First-principles data

r2SCAN gives (Mg, Si)-codoped w-GaN with Mg on 8.33% and Si on 8.33% of cation sites ((0001) film at 0% biaxial strain, one quasi-random Ga40Mg4Si4N48 cell) (remark: not checked against measurements) a basal-plane static dielectric constant at fixed strain of 9.65 and a low-frequency dielectric constant for E ∥ c, clamped cell of 10.69. PBE0-D3(BJ)//ωB97X-D3(BJ) predicts that the gas-phase dissociation AlCl2(OiPr) → AlCl(OiPr) + Cl (remark: not checked against measurements) has a bond strength (BDE, 0 K) of 4.90 eV. r2SCAN predicts that Sr4In2N (#141) (r2SCAN structure) has a ⟨vF⟩ of 3.61 ×10⁵ m/s. PBEsol ΔSCF on r2SCAN+rVV10 geometries gives a Ti atom (bonded to 4 O, and to 3 O of the surface) of intact adsorbed Ti(OiPr)4 on clean α-Al2O3(0001) surface (coverage 0.73 per nm²) (remark: not checked against measurements; less sure, as electrons probably drifted into a level that the hole pulls down; less sure for a transition metal in a compound) a core-level Ti 2p3/2 binding-energy shift (relative to Ti bonded to 4 O in gaseous Ti(OiPr)4) of 1.02 eV. r2SCAN gives a N_i center in diamond (C) (charge -1) (remark: such values missed their lab check) an initial-state C 1s core-level shift (CLS) in binding energy vs. pristine bulk, mean over 2 atoms 2.6 Å from the defect centre of -0.64 eV and an initial-state C 1s core-level shift (CLS) in binding energy vs. pristine bulk, mean over 4 atoms 3.1 Å from the defect centre of -1.19 eV. r2SCAN+rVV10 gives a Cl atom (in Cl3Hf; bonded to Hf; accepting an H bond from O; one of 3 alike) of the adsorbed product of the step O-H* + HfCl4 → O-HfCl3* + HCl on OH/H-terminated Si0.5Ge0.5(100) (OH on Si and H on Ge of each dimer, alternating sides along the row) (coverage 0.82 per nm²) (remark: one random arrangement of the alloy; the product may have lower forms) a bond length d(Cl-Hf) of 2.33 Å, a H···A hydrogen-bond length (accepted from O) of 2.55 Å and a vertical distance above the highest heavy atom of the adsorbate-free surface of 1.9 Å. r2SCAN on r2SCAN+rVV10 geometries gives a surface Zn atom (bonded to 4 O; 1.3 Å below the adsorbate-free surface's top heavy atom; one of 2 alike) beside reacted HBr (split into Br (on Zn) and H (on O)) on hydroxylated (0001) slab of wurtzite ZnO (bridging OH: 5.6 nm⁻²) (coverage 0.92 per nm²) (remark: the slab has an unscreened polarization field; other products may be lower) a ground-state partial charge on Zn from Bader analysis of 1.28 e, a Bader charge on Zn in the core-hole state, including the charge of the hole of 1.85 e and a range (max − min) of Zn 2p3/2 shifts over like atoms in the initial-state approximation of 0.08 eV. PBE0-D3(BJ) predicts that gaseous AlH2(hfac) (hfac: hexafluoroacetylacetonate) has a molecular dipole moment of 2.09 D, an energy of the highest occupied molecular orbital (HOMO) of -8.00 eV, a theoretical frontier orbital energy gap of 4.37 eV, a vibrational energy at 0 K of 216.6 kJ mol⁻¹ and a S° at 298 K of 476 J/(mol K).